DFT results

rev-vdW-DF2 gives HfCpNCl adsorbed on Hf/N-terminated HfN(100) a shortest bond from adsorbate Hf to surface N of 2.21 Å, a shortest bond from adsorbate Hf to surface Hf of 3.00 Å, a shortest bond from adsorbate Cl to surface Hf of 2.63 Å, a shortest bond from adsorbate N to surface Hf of 1.98 Å, a longest Hf-C bond length within the adsorbate of 2.62 Å and a longest C-C bond length within the adsorbate of 1.44 Å.